{"compound": "Ca4Fe", "space_group": "Pm-3m", "method": "PET-OMat-S (machine-learned potential)", "bulk modulus [GPa]": 23}
{"compound": "C2N3Nb6O", "space_group": "Cm", "method": "SevenNet-l3i5 (machine-learned potential)", "volume [Å³/atom]": 11.9}
{"compound": "Na2Sb2Th", "space_group": "P-3m1", "method": "DFT (r2SCAN)", "remark": "without LO-TO splitting", "highest zone-center phonon frequency [cm-1]": 177}
{"compound": "AlAs2Ga2InSb2", "space_group": "Cm", "system": "-1% uniaxial strain along [001]", "method": "mBEEF", "energy relative to the unstrained cell [meV/atom]": 0.176, "uniaxial stress, positive in tension [GPa]": -0.617}
{"compound": "rutile SnO2", "space_group": "P42/mnm", "method": "DFT-LDA", "remark": "without LO-TO splitting", "highest zone-center phonon frequency [cm-1]": 758, "experiment": "highest zone-centre phonon 776 cm⁻¹ (rutile, B2g Raman)"}
{"compound": "GeRu4Zn2Zr", "space_group": "P4/mmm", "method": "HSEsol", "density of states within about 0.2 eV of the Fermi level [states/eV per atom]": 0.633}
{"compound": "Cd2Mg2STe2Se", "space_group": "Amm2", "method": "hybrid DFT (HSE06)", "volume [Å³/atom]": 29.9}
{"compound": "BiLaO2Se", "space_group": "P21/m", "system": "+3% uniaxial strain along [001]", "method": "DFT (r2SCAN)", "energy relative to the unstrained cell [meV/atom]": 6.460, "uniaxial stress, positive in tension [GPa]": 3.238}
{"compound": "GaIn2N3", "space_group": "P-3m1", "system": "-0.75% uniaxial strain along [0001]", "method": "DFT-LDA", "volume [Å³/atom]": 11.1}
{"compound": "CdHgZn2S4", "space_group": "R3m", "method": "PET-MAD-S 1.6+D3(BJ) (machine-learned potential)", "lowest optical phonon at the zone centre (negative if imaginary) [cm⁻¹]": 21.99, "mean lattice thermal conductivity at 300 K [W/(m K)]": 1.230, "lattice thermal conductivity across the c axis at 300 K [W/(m K)]": 1.653, "lattice thermal conductivity along the c axis at 300 K [W/(m K)]": 0.385, "mean lattice thermal conductivity at 300 K with a single isotope of each element [W/(m K)]": 1.254}
{"compound": "CaCuSb", "space_group": "P63/mmc", "system": "on the lattice of CaCuAs", "method": "PET-OMat-S (machine-learned potential)", "remark": "without LO-TO splitting", "highest zone-center phonon frequency [cm-1]": 280}
{"compound": "CHf3MoN3", "space_group": "Pm-3m", "method": "DFT (r2SCAN)", "remark": "without LO-TO splitting", "highest zone-center phonon frequency [cm-1]": 597}
{"compound": "C3N6Y2", "space_group": "C2/m", "method": "DFT (PBEsol)", "volume [Å³/atom]": 12.5}
{"compound": "Al4Ge3P4Si", "space_group": "Cm", "system": "+2% biaxial strain in the (001) plane", "method": "hybrid DFT (HSE06)", "calculated smallest direct gap [eV]": 1.109}
{"compound": "AsBi2H3Sr3Zn3", "space_group": "R3", "method": "DFT (PBEsol)", "bulk modulus [GPa]": 47}
{"compound": "AlIn3P3Sb", "space_group": "Pm", "system": "+1.2% uniaxial strain along [100]", "method": "PET-MAD-S 1.6 (machine-learned potential)", "volume [Å³/atom]": 26.4}